{"compound": "Zn3Al2Ge3P8", "space_group": "P-4", "method": "DFT (r2SCAN)", "density ρ [g/cm³]": 3.70, "decomposition energy (negative if stable) [meV atom⁻¹]": 7, "cohesive energy per atom [eV/atom]": 3.54}
{"compound": "CsHf3Bi5", "space_group": "P6/mmm", "method": "DFT (r2SCAN)", "bulk elastic modulus [GPa]": 25}
{"compound": "MnCN2", "space_group": "P6_3/mmc", "system": "temperature: 300", "method": "DFT (r2SCAN)", "four-phonon (4ph) share of scattering among the phonons responsible for heat transport at 300 K from the Peierls–Boltzmann equation in r2SCAN [%]": 19.0, "mean free path above which phonons carry half of the heat at 300 K (Boltzmann transport, r²SCAN) [nm]": 13.4}
{"compound": "B2AsP", "space_group": "Pna2_1", "method": "hybrid DFT (HSE06)", "theoretical E_g (direct) [eV]": 1.81, "theoretical band gap with SOC [eV]": 1.77, "density ρ [g/cm³]": 4.23, "decomposition energy (negative if stable) [meV atom⁻¹]": 25}
{"compound": "Ag2ZnSiTe4", "space_group": "I-4", "system": "temperature: 600, bands: hse06, carriers: electrons, doping: 19", "method": "r²SCAN's bands fitted to HSE06's (with spin-orbit coupling)", "band-gap energy of the bands employed, from HSE06 with spin-orbit coupling (SOC) [eV]": 1.38}
{"compound": "InGaAl2N4", "space_group": "P-4m2", "method": "DFT (r2SCAN)", "shear modulus G [GPa]": 100, "modulus of elasticity [GPa]": 254}
{"compound": "Pt2Be2Zn", "space_group": "Immm", "system": "no spin", "method": "DFT (r2SCAN)", "formation enthalpy [eV/atom]": -0.58}
{"compound": "Be3WN4", "space_group": "Pmn21", "method": "DFT (r2SCAN)", "formation enthalpy [eV/atom]": -0.98}
{"compound": "TaAs4", "space_group": "C2/c", "method": "r²SCAN+rVV10", "bulk elastic modulus [GPa]": 98}
{"compound": "Ca2Rh3In", "space_group": "R-3m", "system": "(01-12) surface", "method": "DFT (r2SCAN)", "surface energy per unit area [J m⁻²]": 1.25}
{"compound": "ZnPtO3", "space_group": "R3c", "method": "hybrid DFT (HSE06)", "theoretical band gap [eV]": 2.47}
{"compound": "PtSbSe", "space_group": "P2_13", "method": "DFT (LDA)", "formation enthalpy [eV/atom]": -0.46}